First-principles data

Q: What does HSE06 give for N substituting for O in SrHOBr (P63mc) (1 in 8) (remark: doubtful: the cells may be in different spin or electronic states, so their differences needn't come from the stated change)?
A: The calculated maximum bandgap in the neighbourhood of the Fermi energy is 2.600 eV and the calculated E_gap (HOMO-LUMO) is 2.153 eV.

Q: What does HSE06 give for Cd3HgZnS5 (R3m)?
A: The a is 4.098 Å, the c-axis lattice parameter is 50.45 Å, the mass per unit volume is 5.184 g/cm^3, the mean nearest-neighbor separation is 2.488 Å and the separation of the closest pair of atoms is 2.342 Å.

Q: What does HSE06 give for a (100) slab of perovskite CaFeO3 (Pnma, no. 62) (10.5 Å film)?
A: The magnetization M is 0.80 Bohr magnetons per atom.

Task: estimate the HSE06 result for a neutral Ga vacancy (V_Ga) in GaNSc2Zr (P4/mmm, no. 123) (40-atom cell, from the pure elements) (remark: doubtful: it includes the strain energy of another functional's geometry).
Answer: E_f 3.89 eV

Q: What does r²SCAN give for a Sn substitutional on Ta (Sn_Ta) in L12 Co3Ta (1 in 8)?
A: The substitution energy E_sub is 1.75 eV.

Q: What does PBEsol give for Fe3Pt4Ti2 (C2/m, no. 12) (remark: without LO-TO splitting)?
A: The top zone-centre optical mode is 265 cm^-1.

Q: What does HSE06 give for a B substitutional on Al (B_Al) (site 2 of 2) in Al3Ga5Sb8 (Pm, no. 6) (1 in 6)?
A: The calculated maximum bandgap in the neighbourhood of the Fermi energy is 0.952 eV and the calculated E_gap (HOMO-LUMO) is 0.952 eV.

Task: estimate the PET-OMat-S+D3(BJ) (machine-learned potential) result for RhAsP (P21) (remark: without LO-TO splitting).
Answer: top zone-centre optical mode 452 cm^-1

Task: estimate the optB88-vdW result for a neutral Rh vacancy in Mg4Rh2AuCu (R-3m) (32-atom cell, from the pure elements) (remark: doubtful: it includes the strain energy of another functional's geometry).
Answer: E_f 0.27 eV

Task: estimate the PBEsol result for a Pt substitutional on Au (Pt_Au) (site 2 of 3) in Au5Pd6Zn (Immm, no. 71) (4% Pt).
Answer: a 4.025 Å, lattice constant b 7.599 Å, c-axis lattice parameter 12.08 Å, avg. dopant–NN distance (12 neighbors) 2.793 Å and change in cell volume per atom -0.352 %

Q: What does DSH give for a Hf substitutional on Cd (Hf_Cd) in ilmenite CdO3Sn (1 in 8)?
A: The calculated E_gap (HOMO-LUMO) is 0.000 eV.

Task: estimate the r²SCAN result for Cu2Hf (P6/mmm, no. 191).
Answer: average DOS within approximately ±0.4 eV of the Fermi level 0.506 states/eV per atom

Task: estimate the PBEsol+SOC result for a (100) slab of AsNdORu (P4/nmm, no. 129) (4.0 Å film).
Answer: maximum local spin moment 2.823 Bohr magnetons

Task: estimate the HSE06 result for CsSr2SbO5 (Immm).
Answer: median optical transition energy 11.36 eV

Q: What does r2SCAN+D3(BJ)-ATM give for an I substitutional on Se (I_Se) (site 5 of 5) in Cd4Mg2Se5Te (P1, no. 1) (1 in 20) (remark: doubtful: it includes the strain energy of another functional's geometry)?
A: The substitution energy E_sub is 1.18 eV.

Task: estimate the LDA result for a (110) slab of AlIrRuZr (F-43m, no. 216) (4.4 Å film).
Answer: electron work function 4.49 eV